Calculated properties

Compound & Space group & System & experiment & Method & Computed band gap E$_g$ [eV] \\
\hline
ferroelectric lithium niobate & - & +2% uniaxial deformation along [11$\bar{2}$0] & unstrained LiNbO3 (R3c): optical gap 3.8 eV (optical absorption) & HSE06@PBE & 5.36 \\
HfSSe & - & 2D form & - & HSE06 hybrid DFT & 1.38 \\
NbWMo$_2$S$_8$ & Pmm2 & +2.4% uniaxial deformation along [100] & - & r²SCAN+rVV10 & 0.00 \\
VSbO$_5$ & Amm2 & - & - & GW (G0W0@PBE) & 1.58 \\